Task: estimate the r2SCAN with semicore states result for an In atom (bonded to 4 O at 2.01 to 2.12 Å) in low-density amorphous structure of InGaZnO$_4$ at 4.75 grams per cubic centimetre (sample 6, generated by quenching, no defect introduced) (remark: such values missed their lab check, which had only other elements; a learned potential made the glass; the sign means little, as η is near 1).
Answer: ¹¹⁵In nuclear quadrupole coupling constant (C_Q) 314 MHz